Computed values

When AlGaAs2 (P-4m2) is calculated with r²SCAN (remark: a coarse k-mesh leaves it low), the electronic permittivity is 9.5.
When the Al/diamond(110) metal-semiconductor junction is calculated with r²SCAN, the interface energy is 2.98 J/m².
When the Pca21 CoAsS(010)/Cm InGa3N4(010) [wurtzite (11-20)] interface is calculated with r²SCAN+rVV10 with HSE06 band edges, the valence offset (film less substrate) is 0.40 eV and the conduction offset (film less substrate) is 0.00 eV.
We ran r²SCAN with HSE06 band edges on the MgIn/GaN(0001) metal-semiconductor junction (remark: this method failed its lab check) and found that its electron barrier is 0.87 eV and its hole barrier is 2.28 eV.